Computed values

crystal; symmetry; case; method; remark; result
double perovskite CaFeTi₂O₆; -; -; r2SCAN+U; the magnetic order is undecided; total magnetic moment per atom 0.40 μ_B/atom
PbThMo₁₀Re₂Se₄S₁₂; P1̄; -; HSE06; -; computed minimum direct band gap 1.48 eV
NaLa₆Pb; P4/mmm; -; PBEsol; -; "mass per unit volume 6.80 g/cm3; ΔE vs. competing phases 132 meV/atom; DOS at EF 1.58 per eV per atom"
Th₆Ni₅Bi₈; I4̄; temperature: 300; Boltzmann equation in the hybrid HSE06; -; "average lattice thermal conductivity at room temperature (HSE06) 3.6 W/m-K; HSE06-BTE phonon thermal conductivity at room temperature, minimised over all directions 3.43 W/m-K; κL anisotropy (max/min) at room temperature from the HSE06 phonon BTE 1.08; average phonon linewidth-to-frequency ratio at room temperature from the Boltzmann transport equation with HSE06 0.66 %; ratio of coherences' conductivity κC to total lattice thermal conductivity at room temperature (Boltzmann equation, HSE06) 4.58 %"
NdMgSb₂; Pbcm; (010) surface; r2SCAN+rVV10; -; γ_surf 0.75 J/m²
3R-CuRhO₂; -; temperature: 300; PBEsol; -; "κL in the highest-conductivity direction (BTE, PBEsol, 300 K) 64.41 W/m-K; average lattice thermal conductivity of the isotopically pure crystal at room temperature (BTE, PBEsol) 64.72 W/m-K; τ_4ph⁻¹/τ_tot⁻¹ of heat-carrying modes (300 K, BTE, PBEsol) 21.8 %; mean free path at which the normalised cumulative κph reaches 0.5 at room temperature in PBEsol BTE calculations 76.2 nm; lattice thermal conductivity along the a axis at room temperature from the Boltzmann transport equation with the PBEsol functional 64.41 W/m-K; PBEsol phonon thermal conductivity in the b direction at room temperature from Boltzmann transport theory 64.41 W/m-K"
MgBeMn2Al4Mo3O16; P3m1; temperature: 300; HSE06; without scattering by spins; "lattice thermal conductivity along the most conductive direction at room temperature from the Boltzmann transport equation with HSE06 14.21 W/m-K; HSE06-BTE average κ_lat at room temperature with no isotope scattering 12.57 W/m-K; HSE06 lattice thermal conductivity in the a direction at room temperature from the phonon BTE 14.21 W/m-K; lattice contribution to the thermal conductivity along b at room temperature (Boltzmann transport, HSE06 hybrid functional) 14.21 W/m-K; HSE06 κph(300 K) along the crystallographic c axis from the Peierls–Boltzmann equation 8.76 W/m-K"
Cu₃Pt₆SiB₃S₁₄; P222₁; -; PBEsol; -; formation energy per atom -0.45 eV per atom
Sr₂PtIn₂As₃; P6̄m2; (0001) surface; r2SCAN; -; γ_surf 0.83 J/m²
Ti₆NbN₇; R3̄; -; r2SCAN; -; cell volume per atom 9.7 Å3/atom
SrAlTh₂TaO₉; P2₁; -; MPB, on r2SCAN with the gap of HSE06; -; min. wavelength for anomalous dispersion (negative β2) in a waveguide 546 nm
DyPtAl; Pnma; -; r2SCAN; 4f levels left out; computed energy band gap 0.00 eV
KCd₂AlTe₄; Pmn2₁; -; r2SCAN; -; total magnetic moment per atom 0.00 μ_B/atom
Mo₂Os₂N; P6₃/mmc; -; r2SCAN, with independent particles; -; "optical constant k of the film at 365 nm 3.81; 365 nm refractive index (RI) of the film 4.19"
NaSn₂N₂; R3̄m; -; r2SCAN+rVV10, from the optical spectrum; -; Drude plasma energy ħω_p 3.44 eV
TaCu3Po4; P-43m; (100) surface; r2SCAN; may be polar; γ_surf 0.46 J/m²
BaCdGeS₄; Fdd2; -; r2SCAN; -; electronic dielectric constant 4.83
PbTiS₃; Pnma; -; Meep, on r2SCAN with the gap of HSE06; -; "wire-grid polarizer extinction ratio at 248 nm 40.2 dB; transmission of the wire grid at 248 nm 41 %"
Mg₃WN₄; Pmn2₁; (010) surface; r2SCAN; -; γ_surf 1.23 J/m²
ErYSe₂; P4/mmm; spin-orbit: if heavy; phonons alone in r2SCAN, at 300 K; -; "phonon-limited electrical resistivity at room temperature 39.04 μΩ·cm; electron MFP at room temperature (r²SCAN, incl. SOC correction if any) 2.8 nm"
Cd₂ZnTe₃; P4₂/mmc; -; r2SCAN+rVV10; -; "mass per unit volume 4.59 g/cm3; ΔE vs. competing phases 179 meV/atom; energy of cohesion 2.32 eV per atom"
MgAl₂SiN₄; P2₁; -; r2SCAN; -; K0 197 GPa
Ta2OsAl3; P63/mmc; (21-30) surface; PBEsol; -; E_vac − EF 4.16 eV
CaPd₃B; Pm3̄m; -; r2SCAN; -; total magnetic moment per atom 0.00 μ_B/atom